{"compound": "Ga dangling bond (back-bonds to two As and one O) near Al₂O₃ on In₀.₅Ga₀.₅As(001) with a cation-terminated surface", "system": "0.5 Å into the In0.5Ga0.5As from interface 2, the lower cation-terminated (001) face of In0.5Ga0.5As against Al2O3, total charge 0, reaction: Ga• + NH3 → Ga-NH2 + H", "method": "RPBE", "remark": "one path at one site in one model; the released atom ends up bonded, not free; not checked against measurements", "energy of the initial state relative to the neutral dangling bond alone and NH3 in the gas [eV]": 0.01}
{"compound": "near-interface Si dangling bond with two C and one N back-bonds at nitrided SiO₂ on 4H-SiC(112̄0)", "system": "0.6 Å into the 4H-SiC from interface 1, total charge 0, reaction: Si• + NH3 → Si-NH2 + H", "method": "HSE", "remark": "one path at one site in one model; the bonds that change differ from those named; not checked against measurements", "energy of the initial state relative to the neutral dangling bond alone and NH3 in the gas [eV]": -0.44, "energy of the transition state relative to the neutral dangling bond alone and NH3 in the gas [eV]": 0.93, "energy of the final state relative to the neutral dangling bond alone and NH3 in the gas [eV]": 0.68}